According to DFT-r2SCAN, an O atom (bonded to 1 In, 1 Ga and 1 Zn; 2.53 Å from the defect) at an O vacancy (charge 0; the missing O was bonded to 2 Ga and 1 Zn; nearest metals Zn at 1.4 Å, Ga at 1.7 Å, Ga at 2.8 Å, Ga at 3.6 Å and In at 3.7 Å) in low-density amorphous InGaZnO4 (5.24 g/cm³) (remark: such values missed their lab check; a learned potential made the glass) has a quadrupole coupling C_Q of ¹⁷O of 6.66 MHz and a field-gradient asymmetry η of 0.44.
According to r2SCAN+rVV10, a freestanding HfO2 membrane with (011) faces and 8 cation layers, derived from the monoclinic P21/c polymorph (with 4 H2O taken up on each face per 37 Å² cell) (remark: not checked against measurements; some molecules are loosely bound and turn easily; sensitive to the arrangement of H; the k-mesh can miss a band edge) has an electron affinity (from the bulk band edge, mean of both faces) of 0.68 eV.
At the DFT-r2SCAN level, polar orthorhombic (Pca21) HfO2 with Sr on 3.12% of the cation sites and compensating vacancies on 1.56% of the O sites ((001) film at 0% biaxial strain, one quasi-random Hf31SrO63 cell, single domain, axis 1 the long one and 3 along the polarization as counted from fluorite) (remark: not checked against measurements) shows an elastic constant C11 of 368 GPa, an elastic constant C22 of 389 GPa, an elastic constant C33 of 389 GPa, an elastic constant C23 of 126 GPa, an elastic constant C13 of 108 GPa and an elastic constant C12 of 139 GPa.
According to HSE06 on r2SCAN geometries, an In atom (with a share of the trapped electrons; neighbours O at 2.15, 2.16, 2.16, 2.27 and 2.52 Å; nearest metal In at 3.09 Å; 1.73 Å from the defect) at an O vacancy (charge 0; the missing O was bonded to 3 In and 1 Zn; nearest metals In at 1.7 Å, In at 2.1 Å, Zn at 2.4 Å, In at 2.7 Å and Zn at 3.1 Å) in amorphous 4:2:3 indium-gallium-zinc oxide (remark: such values missed their lab check, which had only other elements; a learned potential made the glass; it may ionize in a larger cell) has a quadrupole coupling C_Q of ¹¹⁵In of 119 MHz and a field-gradient asymmetry η of 0.81.